Simulation summary

With HISS, we obtain for the (110) surface of Sc3CoZn2 (space group P4/mmm) (4.5 Å film) a near-Fermi-level density of states (DOS, window half-width ≈ 0.2 eV) of 0.431 states/eV per atom, a spin polarisation of the electronic states near the Fermi level of -16.05 % and a maximum site-projected spin moment of 1.714 Bohr magnetons.
With r2SCAN, we obtain for Mo substituting for W (site 3 of 3) in V2W3C2N3 (space group P3m1) (1 in 12) a near-Fermi-level density of states (DOS, window half-width ≈ 0.4 eV) of 0.231 states/eV per atom.
With PBEsol, we obtain for Ca2MnO3 (space group Immm) a theoretical energy gap of 0.44 eV.
With PBEsol, we obtain for Mo5B2P (space group I4/mcm) a B0 of 299 GPa.
Calculations on Rh2CoCu2Al5(010) (space group Amm2) (film thickness 8.3 Å) with HSE06 yield a theoretical energy gap of 0.00 eV.
Calculations on the (11-20) surface of CsSrBiBr6 (space group P312) (3.8 Å film) with HSE06 (remark: doubtful: it includes the strain energy of another functional's geometry) yield a surface energy of 0.16 J/m^2.
Calculations on the (101) surface of LaPd4In2 (space group I4/mmm) (4.4 Å film) with r2SCAN yield an avg. NN distance rNN of 2.741 angstrom, a film thickness t from the outermost nuclear positions of 2.558 angstrom and a minimum distance between any two atoms of 2.691 angstrom.
Calculations on Rh(001) (film thickness 13.2 Å) with PBEsol yield a work function φ of 5.17 eV. When Rh (Fm-3m) is measured, the work function is 5.03 eV (photoelectric).